HSE06 hybrid DFT gives NaLaAs2 (space group P21/m, monoclinic) a total magnetic moment per atom of 0.00 μB per atom.

DD-RSH-CAM with spin-orbit coupling gives Sr6N3ICl2 (space group P-3m1, trigonal) a calculated band gap E_g of 3.59 eV.

In the lab, ZrN (Fm-3m) shows a cohesive energy of 335 kcal/mol. In the lab, ZrN (cubic, Fm-3m) shows a density of 7.35 g/cm³ (theoretical density). r2SCAN meta-GGA gives zirconium mononitride (space group P63/mmc, hexagonal) a theoretical density of 7.23 g/cm^3, an energy of cohesion of 7.19 eV per atom and a DOS(E_F) of 0.10 per eV per atom.

HSE06 hybrid DFT predicts that Cs2KCd3P3 (space group P4/nmm, tetragonal) has a calculated smallest valence-to-conduction band separation at the same k-point of 1.19 eV.